First-principles data

Q: What does HSE03 give for the (001) facet of Ru-Rh-Al compound RuRh5Al6 (space group Immm) (18.9 Å slab) (remark: doubtful: it includes the strain energy of another functional's geometry)?
A: The specific surface energy is 2.3 J m-2.

Q: What does PBEsol+DMFT give for V2NAs (space group P6_3/mmc)?
A: The largest local d moment surviving at long times in the paramagnet is 0.324 μB, the highest instantaneous on-site magnetic moment of the d electrons is 1.848 μB and the quasiparticle mass renormalization is 1.390.

Task: estimate the LDA result for a neutral Ge vacancy (site 5 of 13) in SnGe13 (space group Cm) (42-atom cell).
Answer: calculated ε(lowest unoccupied) − ε(highest occupied) 0.000 eV

Task: estimate the PET-OMAD-S (machine-learned potential) result for Ba2SbSnP (space group P2_1/m).
Answer: average volume per atom 37 Å³/atom

Task: estimate the HSE06 result for the Zr-Ti-Ni compound Zr4Ti2Ni9 (space group Cm).
Answer: calculated electronic band gap 0.0 eV

Q: What does r²SCAN give for neutral cadmium on the scandium site (Cd_Sc) in scandium cadmium zinc oxide (Sc4CdZnO8) (space group F-43m) (28-atom simulation cell)?
A: The calculated width of the largest electronic gap close to E_F is 2.980 eV and the calculated ε(lowest unoccupied) − ε(highest occupied) is 0.036 eV.

Q: What does LDA give for NiPd2CoFe2Mn2 (space group Fmmm)?
A: The calculated electronic band gap is 0.0 eV.

Task: estimate the rev-vdW-DF2 result for a neutral vacant palladium site (Va_Pd) (site 1 of 3) in Pd-Sn compound Pd5Sn (space group Cmmm) (supercell of 36 atoms, under palladium-rich conditions) (remark: doubtful: it includes the strain energy of another functional's geometry).
Answer: E_f 0.7 eV

Task: estimate the r²SCAN result for ordered Si0.5Ge0.4Sn0.1 (space group C2).
Answer: a 12.57 Å, unit-cell parameter b 5.641 Å and cell length c 8.908 Å

Task: estimate the HSE06 result for the ZnCu2SiO4(010) surface (space group C2/m) (4.2 Å slab).
Answer: specific surface energy 0.9 J m-2

Q: What does HSE06 give for the (001) facet of hafnium tantalum carbide (Hf2Ta2C3) (space group C2/m) (5.3 Å slab)?
A: The vacuum work function is 3.9 eV.

Q: What does PBEsol0 give for Zn3Se2Te (space group C222)?
A: The calculated width of the largest electronic gap close to E_F is 2.648 eV and the calculated ε(lowest unoccupied) − ε(highest occupied) is 2.648 eV.

Task: estimate the HSE03 result for a (11-20) film of LiSn3BiTe5 (about 9 Å thick (on the ordered crystal's own axes), with Pb for the outermost Sn).
Answer: electron affinity χ 3.7 eV

Q: What does PBEsol+SOC give for MnAl2 (space group Fddd)?
A: The calculated electronic band gap is 0.0 eV.

Task: estimate the LDA result for a sulfur-on-antimony substitution (S_Sb) (site 5 of 5) in In7P2Sb5 (space group P1) (1 in every 10 substituted) (remark: doubtful: it includes the strain energy of another functional's geometry).
Answer: substitutional energy -0.5 eV

Task: estimate the r²SCAN result for neutral scandium on the hafnium site (Sc_Hf) (site 2 of 3) in scandium hafnium nitride (Sc3Hf5N8) (space group R-3m) (32-atom simulation cell).
Answer: mean radial shift ⟨Δr⟩ of the defect's first neighbours (negative if inward) 0.014 Å and largest displacement of a host atom 0.016 Å

Q: What does PBEsol+DMFT give for a silicon-on-carbon substitution (Si_C) (next to 2 Cr, 3 Ta and 1 Ti) in titanium chromium tantalum carbide (Ti2CrTa3C6) (space group P-1) (1 in every 12 substituted)?
A: The largest local d moment surviving at long times in the paramagnet is 0.177 μB and the highest instantaneous on-site magnetic moment of the d electrons is 1.862 μB.

Task: estimate the r²SCAN result for a film with its surfaces parallel to the (11-20) planes of nickel fluoride (NiF3) (thickness ≈ 10 Å, Cl substituted for the outermost F).
Answer: electron affinity χ 6.5 eV

Task: estimate the HSE06 result for a neutral H interstitial in Sr8ZnBi5 (space group I-4) (28-atom cell).
Answer: electronic DOS in a window of about ±0.4 eV centered on the Fermi energy 0.275 states/eV per atom

Task: estimate the PBEsol result for the (11-20) facet of Sr-Ag-In compound Sr2Ag6In (space group P-3m1) (12.3 Å slab).
Answer: electronic DOS in a window of about ±0.2 eV centered on the Fermi energy 0.472 states/eV per atom

Q: What does HSE06 give for Ni4Sr4SbAs3N2 (space group P1) (remark: doubtful: it includes the strain energy of another functional's geometry)?
A: The excess enthalpy over a mechanical mixture of C2/m Sr2Ni2As2N and C2/m Sr2Ni2Sb2N is 10.32 meV/atom.

Q: What does PBEsol give for ZnCd3As4O14 (space group P1)?
A: The ΔE_f is -1.3 eV/atom.

Q: What does r²SCAN give for Sb substituting for P in In4NPAs2 (space group Pm) (1 in 4)?
A: The substitutional energy is 0.9 eV.

Q: What does LDA give for a neutral vacant tin site (Va_Sn) (site 1 of 2) in Mg-In-Sn compound MgIn12Sn3 (space group P4/mmm) (32-atom simulation cell)?
A: The electronic DOS in a window of about ±0.4 eV centered on the Fermi energy is 0.445 states/eV per atom.